Ca3Zn9Al2 (Immm) was studied in DFT (r2SCAN), where its electron occupation of the 3d subshell per zinc atom equals 10, its centre of gravity of the occupied Zn 3d states with respect to the Fermi energy equals -7.57 eV, its electron occupation of the 3p subshell per aluminum atom equals 3.4 and its centre of gravity of the occupied Al 3p states with respect to the Fermi energy equals -3.08 eV.